{"compound": "the reaction BHCl* → BH* + Cl* on Mo(110)", "method": "harmonic transition-state theory on RPBE//rev-vdW-DF2", "log₁₀ of the forward rate constant kf (s⁻¹) at 200 °C": 7.9, "log₁₀ of the forward rate constant kf (s⁻¹) at 300 °C": 8.7, "log₁₀ of the forward rate constant kf (s⁻¹) at 400 °C": 9.3, "log10 of the reverse rate constant in s⁻¹ at 300 °C, per site at unit coverages": 3.5}
{"compound": "reaction Ru(Me-amd)* + H* → Ru* + HMe-amd* on Ru(10-15)", "system": "HMe-amd: N,N'-dimethylacetamidine, Me-amd: N,N'-dimethylacetamidinate", "method": "harmonic transition-state theory on r²SCAN+rVV10//rev-vdW-DF2", "remark": "the same calculation in rev-vdW-DF2 missed its lab check on barriers; the saddle is only one stage's, and another may be higher; DFT didn't follow the whole path", "log10 of the forward rate constant in s⁻¹ at 200 °C, per site at unit coverages": -6.1, "log10 of the forward rate constant in s⁻¹ at 300 °C, per site at unit coverages": -3.0, "log10 of the forward rate constant in s⁻¹ at 400 °C, per site at unit coverages": -0.8, "log10 of the reverse rate constant in s⁻¹ at 300 °C, per site at unit coverages": 2.1}